Within HSE03, cubic Ti6SnPb (F4132, #210) (superlattice with a 2 + 2 repeat) is found to have a volume of 18.1 Å^3/atom.
CoInSn (P4/mbm) (1 + 1 superlattice) was studied in DFT (PBEsol), where its ΔEf equals -0.09 eV per atom.